Calculated properties

## a-InGaZnO$_{4}$ at a low density of 5.24 g/cm³, O atom (neighbours Zn at 1.83 Å (which has 4 O), Zn at 1.95 Å (4 O), In at 2.13 Å (5 O); 2.4 Å from the defect) at interstitial H (charge -1; as H on metal; nearest metals In at 1.8 Å, In at 1.9 Å, Zn at 2.8 Å, Zn at 3.0 Å and Zn at 3.3 Å)
HSE06 on r2SCAN geometries results
remark: such values missed their lab check; a learned potential made the glass; usually not the lowest form at this charge; includes a lasting rearrangement of the glass
nuclear quadrupole coupling constant C_Q of ¹⁷O: 5.19 MHz
EFG asymmetry parameter η: 0.12